Simulation summary

DFT (r2SCAN) predicts that Sc2MgIn3 (Cmmm) has a 400–700 nm absorption cross section per volume of a sphere in water in the small-particle limit of 15 μm²/μm³ and a 700–1350 nm absorption cross section per volume of a sphere in water in the small-particle limit of 5.8 μm²/μm³.